## AgPu2F8 [P-1]
r²SCAN+U results
calculated band gap Eg: 0.0 eV

## SrTiIr [P4/nmm]
DFT-r2SCAN results
N_4d(EF) of Sr in states/(eV·Sr atom): 0.74
N_3d(EF) of Ti in states/(eV·Ti atom): 1.69
N_5d(EF) of Ir in states/(eV·Ir atom): 0.31